{"formula": "orthorhombic Cs3RbPt2Bi4", "sg": "Amm2, no. 38", "xc": "HSE06", "atomic volume [Å^3/atom]": 41.5}
{"formula": "monoclinic In4AgAu7Bi2Sb2", "sg": "Cm, no. 8", "xc": "PBEsol", "DOS within ~0.4 eV of EF [states/eV per atom]": 0.383}